Calculated properties

We ran PBEsol on the band of the C-C stretch of CH bonded to two C and Hf (the lower in wavenumber of 2 such; one mode per cell) at the reacting site after the step O-Hf(C5H5)(NMe2)(OH)* + H2O → O-Hf(C5H5)(OH)2* + HNMe2 (earlier: HfCp(NMe2)3 binds at O-H and loses NMe2 as HNMe2, then H2O replaces the grafted group's NMe2 with OH, releasing HNMe2) on hydroxylated α-cristobalite SiO2(101) (single silanols, 4.9 OH/nm²) (cell area 1.6 nm²) (remark: not checked against measurements; the product may have lower forms) and found that its infrared band strength per cell for out-of-plane polarisation is 0.2 km/mol.

We ran DD-PBE0 on HSE06 geometries on the complex formed by the oxygen vacancy and yttrium incorporated on the hafnium sublattice in hafnium oxide (Pca2_1) (charge 0, spin 1/2, on the O site with 3 Hf at a mean 2.10 Å, about C1 symmetry, nucleus: Hf with 6 O at 2.03 to 2.20 Å, with the most spin) (remark: hardly checked against measurements for such a metal; the electron may be partly the host's own; the orbital term is left out, and may be large; the isotropic part lacks core polarization) and found that its isotropic component of the ¹⁷⁷Hf hyperfine tensor is 142 MHz and its ¹⁷⁷Hf anisotropic hyperfine parameter b (A∥ = a + 2b) is 10.9 MHz.

We ran HSE06-D3(BJ)//r²SCAN+rVV10 on the etch step ClF3(g) → ClF (on 1 N) + 2 F (each on 1 Ga) (ClF3 breaking its Cl-F bond) on bare (10-10) surface of GaN (0.99 nm² surface cell) (remark: not checked against measurements; the path was followed in a higher electronic state) and found that its reaction energy ΔE_r (product relative to isolated reactants) is -4.79 eV.

When the aqueous conversion of [Ti(C3H2O4)2(OH)2]²⁻ (octahedral, singlet, ligand bound by 4 carboxyl O) to [TiO(C3H2O4)2]²⁻ (square pyramidal, singlet, ligand bound by 4 carboxyl O) (balanced by liquid water; ligand, in any protonation state: malonate) is calculated with PBE0-D3(BJ)/SMD//B3LYP-D4 with no outer waters (remark: not checked against measurements), the standard Gibbs free energy change at 25 °C is -1.6 kJ/mol.

We ran PBEsol ΔSCF on r²SCAN+rVV10 geometries on a surface Zn atom (bonded to 5 O; 1.2 Å below the adsorbate-free surface's top heavy atom; one of 2 alike) beside the adsorbed product of the step O-H* + O-InMe2* → (O)2InMe* + CH4 (earlier: InMe3 binds at O-H and loses Me as CH4) on hydroxylated w-ZnO(0001) with a bridging OH coverage of 5.6 nm⁻² (adsorbed at an areal density of 0.92/nm²) (remark: its lab check passed, but had no case like this; the slab has an unscreened polarization field; the slab's own field lowers the top's lines by roughly 0.2 eV against the substrate's; the product may have lower forms) and found that its XPS chemical shift of Zn 2p3/2 from the substrate component is -0.19 eV.

We ran LAK with a full core hole on r²SCAN geometries on an O atom (neighbours Ga at 1.83 Å (which has 4 O), In at 2.07 Å (4 O), In at 2.13 Å (6 O)) in amorphous In-Ga oxide (In:Ga = 1:2) (defect-free, quenched sample 1, 1 eV broadening, energy scale calibrated to ZnO's measured peak) (remark: not checked against measurements; a learned potential made the glass) and found that its oxygen K-edge photoabsorption cross section at peak 1 of 2 is 1.35 Mb and its σ_abs at O K-edge peak 2 of 2 is 0.78 Mb.

We ran r2SCAN on an O atom (bonded to 2 Ga and 1 Zn; 3.52 Å from the defect) at an O vacancy with one H 4.8 Å away (charge -1; as H on metal; the missing O was bonded to 1 In and 2 Zn; the metals nearest to the vacant site are In at 1.4 Å, Zn at 2.0 Å, Zn at 2.5 Å, Zn at 3.1 Å and Zn at 3.3 Å) in amorphous 1:1:2 indium-gallium-zinc oxide (remark: not checked against measurements; a learned potential made the glass; metals trap two of the electrons, and in HSE06 such forms are almost never as stable as charge +1; without the cell's charged background, about 0.2 eV higher per unit of positive charge; with the core hole its sign may differ) and found that its O 1s binding energy shift in the initial-state approximation, relative to the O mean in the pristine film is 0.56 eV and its ΔE_B(O 1s, initial state) with respect to the same site in the defect-free cell is 0.00 eV.

We ran HSE06 on nickel incorporated on the silicon sublattice in zircon-type ZrSiO4 and found that its nearest-neighbor Ni-O distance (charge state -2) is 1.84 angstrom, its off-centre displacement of the Ni atom at charge -2 is 0.11 angstrom, its nearest-neighbor Ni-O distance (charge state -3) is 1.90 angstrom and its off-centre displacement of the Ni atom at charge -3 is 0.04 angstrom.